Computed values

trigonal cesium lithium tin chloride (CsLiSnCl6) (P312), (11-20) surface, t_film = 13.0 Å | SCAN+rVV10 (remark: doubtful: it includes the strain energy of another functional's geometry) | surface energy per unit area 0.3 J m-2
orthorhombic Al5P2Sb3 (Imm2), H_i^0 defect, 30-atom supercell, elemental reference states | SevenNet-0 (machine-learned potential) | E_f 0.6 eV
tetragonal intermetallic RuFe2Al3 (1 1 0) (P4/mmm), t_film = 4.1 Å | HSE06 hybrid DFT | workfunction 4.7 eV
tetragonal La2AsSb (P4/mmm) | HSE06 hybrid DFT | computed electronic band gap 0.0 eV